## Y₃PSb₂(1 1 0) (#139), slab thickness = 11.9 Å
r2SCAN meta-GGA results
surface energy γ: 0.57 J/m²

## VPdAu(1 1 0) (#107), slab thickness = 5.8 Å
HSEsol results
remark: doubtful: it includes the strain energy of another functional's geometry
surface energy γ: 1.76 J/m²

## YFeCrSi2 (I-4m2), (100) surface, 5.8 Å film
TASK results
remark: doubtful
work function Φ: 3.66 eV

## AgSnSb (F-43m), (110) surface, 11.9 Å film
LAK results
remark: doubtful: it includes the strain energy of another functional's geometry
surface energy γ: 0.30 J/m²

## Ca₄Mg (#87), neutral Ca vacancy defect (VCa), calculated in a cell of 25 atoms
r2SCAN meta-GGA results
average nearest-neighbor outward relaxation at the defect site: -0.150 Å
maximum host-atom displacement: 0.748 Å

## kesterite AgCuZnSnSe₄, substitutional Bi impurity at the Sn site (BiSn), 1/4 substitution
r2SCAN meta-GGA results
substitution energy E_sub: 0.95 eV

## Mg3CdZn4O8 (P3m1), neutral Zn-on-Mg antisite (site 2 of 3), 48-atom cell, from the pure elements
r2SCAN+rVV10 results
defect formation energy: 2.44 eV

## Zr₂N₂O(0 1 0) (#12), slab thickness = 8.5 Å
HSE12s results
calculated minimum direct band gap: 2.577 eV

## CuBr₂ (#12), isolated sheet, 1-layer-thick film
DFT-LDA results
calculated bandgap: 0.00 eV

## Sr2MnSi2O7 (P-421m), neutral Si vacancy, 48-atom cell, from the pure elements
r2SCAN+rVV10 results
remark: doubtful: it includes the strain energy of another functional's geometry
defect formation energy: 9.98 eV

## Ag₂InBS₄ (#82)
SevenNet-l3i5 (machine-learned potential) results
lowest zone-center optical phonon frequency (negative if imaginary): 29.92 cm-1

## Y₂VIrRh₂ (#12)
DFT (PBEsol) results
mean density of states in a window of roughly ±0.4 eV centred on E_F: 0.617 states/eV per atom
mixing energy relative to Y₂VIr₃ and Y₂VRh₃ in the R3̄m structure: -4.512 meV/atom

## SrSiO3 (P-1)
DD-PBE0 results
calculated largest E_g near the Fermi energy: 8.077 eV
calculated highest occupied to lowest unoccupied eigenvalue gap: 8.077 eV

## Ga₅Al₂As₆Sb (#160), neutral native Sb interstitial (Sbᵢ), pure-element reservoirs, 42-atom supercell
DFT (PBEsol) results
remark: doubtful: it relaxed to a cell whose proportions differ from the given one's by over 8%
defect formation energy: 3.29 eV

## Ni₂CuAl₂ (#160), neutral Cu vacancy defect (VCu), calculated in a cell of 35 atoms
HSE06 hybrid DFT results
mean density of states in a window of roughly ±0.4 eV centred on E_F: 0.333 states/eV per atom

## Sr₂InAs₂ (#9)
TASK results
mean density of states in a window of roughly ±0.4 eV centred on E_F: 0.198 states/eV per atom

## FeIr₆Ga₅ (#12), substitutional Al impurity at the Ga site (AlGa) (site 3 of 3), 1/10 substitution
DFT (PBEsol) results
mean density of states in a window of roughly ±0.4 eV centred on E_F: 0.616 states/eV per atom
spin polarization around the Fermi energy: -44.42 %
cell spin magnetic moment: 8.332 Bohr magnetons
highest spin magnetic moment among all atomic sites: 3.123 Bohr magnetons

## AuAg₄In (#65)
DFT-LDA results
mean density of states in a window of roughly ±0.2 eV centred on E_F: 0.291 states/eV per atom

## Co₃Ni₅Cu₂ (#156), substitutional Al impurity at the Ni site (AlNi) (site 5 of 5), 20% Al doping
DFT-LDA results
remark: doubtful
cell spin magnetic moment: 6.779 Bohr magnetons

## W4C3 (R-3m), neutral C interstitial, 28-atom cell, C-rich
SevenNet-l3i5 (machine-learned potential) results
defect formation energy: 0.33 eV

## IrSiTe (#14)
DFT (PBEsol) results
bulk modulus: 145 GPa

## SmScSi (#139)
r2SCAN meta-GGA results
magnetic moment per atom: 2.03 μB/atom

## BaSn₂Te₃ (#26), neutral native Te interstitial (Teᵢ), pure-element reservoirs, 24-atom supercell
MACE-MPA-0 (machine-learned potential) results
defect formation energy: 1.06 eV

## CeOBiS₂ (#129)
PET-OMat-S (machine-learned potential) results
average volume per atom: 22.2 Å³ per atom

## PdAgSn₄(1 0 1) (#123), slab thickness = 15.1 Å
HSE06 hybrid DFT results
calculated bandgap: 0.00 eV

## ZrRh₃Ge₂ (#194)
MACE-MPA-0 (machine-learned potential) results
lowest zone-center optical phonon frequency (negative if imaginary): 63.07 cm-1

## MgYScPd₃ (#139)
vdW-DF2 results
average volume per atom: 20.0 Å³ per atom

## TiVO₃ (#161), neutral O vacancy defect (Va_O), calculated in a cell of 40 atoms
HSE06 hybrid DFT results
calculated largest E_g near the Fermi energy: 1.065 eV
calculated highest occupied to lowest unoccupied eigenvalue gap: 1.065 eV
cell spin magnetic moment: 0.000 Bohr magnetons
highest spin magnetic moment among all atomic sites: 2.438 Bohr magnetons

## Ba₃CaIr₂O₉ (#164), neutral Ba vacancy defect (VBa) (site 2 of 2), pure-element reservoirs, 30-atom supercell
r2SCAN meta-GGA results
remark: doubtful
defect formation energy: 7.34 eV

## Co2PtNi2Al5 (P4mm), neutral Al vacancy (next to 5 Al, 4 Co and 4 Pt), 40-atom cell
r2SCAN meta-GGA results
mean density of states in a window of roughly ±0.4 eV centred on E_F: 0.395 states/eV per atom

## RhTeBr (#11), isolated sheet, 4-layer-thick film
DFT-LDA results
E_vac − E_VBM: 5.84 eV

## Pb₂CdSnS₄ (#25), neutral Sn on the Pb site (SnPb) (site 1 of 2), pure-element reservoirs, 32-atom supercell
PET-OMAD-S (machine-learned potential) results
defect formation energy: 0.11 eV